DFT results

Compound & Symmetry & Theory & Product of resistivity and electron mean free path along the least favourable axis [×10⁻¹⁶ Ω m²] \\
\hline
tetragonal Li4Ag4Au & I4/mmm & r2SCAN meta-GGA & 18.8 \\